Calculated properties

| Compound | Case | Method | Result |
|---|---|---|---|
| gaseous InMe2(GeH3)⁻ | doublet, anion of: (germyl)dimethylindium | ωB97X-D3(BJ) | zero-point energy 2.489 eV |
| gaseous NiCl2(AsH3)⁻ | doublet, anion of: (arsine)dichloronickel | ωB97X-D3(BJ) | zero-point energy 0.709 eV; lowest harmonic wavenumber 32 cm-1; highest harmonic wavenumber 2259 cm-1 |
| gaseous GaF3(CO)⁻ | doublet, anion of: carbonyltrifluorogallium | ωB97X-D3(BJ) | zero-point energy 0.332 eV; lowest harmonic wavenumber 60 cm-1; highest harmonic wavenumber 1896 cm-1 |
| gaseous 1,4-C6H4(NH2)2⁺ | doublet, cation of: 1,4-diaminobenzene | ωB97X-D3(BJ) | zero-point energy 3.715 eV |
| gaseous IrF3(NH2) | name: amidotrifluoroiridium | ωB97X-D3(BJ) | zero-point energy 0.894 eV; lowest harmonic wavenumber 155 cm-1; highest harmonic wavenumber 3687 cm-1 |
| gaseous AlH2(iBu) | name: dihydrido(isobutyl)aluminium | ωB97X-D3(BJ) | zero-point energy 3.676 eV |
| gaseous SnCl2(NH3)⁺ | doublet, cation of: amminedichlorotin | ωB97X-D3(BJ) | zero-point energy 1.125 eV; lowest harmonic wavenumber 30 cm-1; highest harmonic wavenumber 3558 cm-1 |
| gaseous Ga(CF3)⁻ | doublet, anion of: (trifluoromethyl)gallium | ωB97X-D3(BJ) | zero-point energy 0.320 eV; lowest harmonic wavenumber 133 cm-1; highest harmonic wavenumber 1115 cm-1 |
| gaseous RuCp(dmpd)⁺ | doublet, cation of: (cyclopentadienyl)(2,4-dimethylpentadienyl)ruthenium | ωB97X-D3(BJ) | zero-point energy 6.769 eV |
| gaseous SiH(NH2)⁺ | doublet, cation of: amidohydridosilicon | ωB97X-D3(BJ) | zero-point energy 0.907 eV; lowest harmonic wavenumber 538 cm-1; highest harmonic wavenumber 3620 cm-1 |
| gaseous ZrBr⁺ | triplet, cation of: zirconium monobromide | ωB97X-D3(BJ) | zero-point energy 0.021 eV; harmonic wavenumber 344 cm-1 |
| gaseous Me-amd | name: the neutral radical of the N,N'-dimethylacetamidinato ligand | ωB97X-D3(BJ) | zero-point energy 3.482 eV |
| gaseous ZrOCl2 | name: dichlorooxozirconium | ωB97X-D3(BJ) | zero-point energy 0.133 eV |
| gaseous SiI(NMe2)2⁻ | singlet, anion of: bis(dimethylamido)iodosilicon | ωB97X-D3(BJ) | zero-point energy 4.528 eV |
| gaseous IrCp(CO)(NH3)⁻ | doublet, in loosely held pieces, anion of: ammine(carbonyl)(cyclopentadienyl)iridium | ωB97X-D3(BJ) | zero-point energy 3.449 eV |
| gaseous Ru(allyl)I(CO) | name: (allyl)(carbonyl)iodoruthenium | ωB97X-D3(BJ) | zero-point energy 2.216 eV |
| gaseous AlH3(OMe2) | name: (dimethyl ether)trihydridoaluminium | ωB97X-D3(BJ) | zero-point energy 2.813 eV |
| gaseous SiMe(CF3) | name: methyl(trifluoromethyl)silicon | ωB97X-D3(BJ) | zero-point energy 1.358 eV |
| gaseous TiFCl3⁻ | doublet, anion of: trichlorofluorotitanium | ωB97X-D3(BJ) | zero-point energy 0.141 eV; highest harmonic wavenumber 661 cm-1 |
| gaseous YH | name: yttrium monohydride | ωB97X-D3(BJ) | zero-point energy 0.094 eV; harmonic wavenumber 1524 cm-1 |
| gaseous SiOClBr⁺ | doublet, cation of: bromochlorooxosilicon | ωB97X-D3(BJ) | zero-point energy 0.171 eV |
| gaseous BMe2(OH2)⁻ | singlet, in loosely held pieces, anion of: aquadimethylboron | ωB97X-D3(BJ) | zero-point energy 2.600 eV |
| gaseous SiF2(NCO)⁺ | singlet, cation of: difluoro(isocyanato)silicon | ωB97X-D3(BJ) | zero-point energy 0.572 eV; highest harmonic wavenumber 2462 cm-1 |
| gaseous BiPh⁺ | doublet, cation of: phenylbismuth | ωB97X-D3(BJ) | zero-point energy 2.465 eV |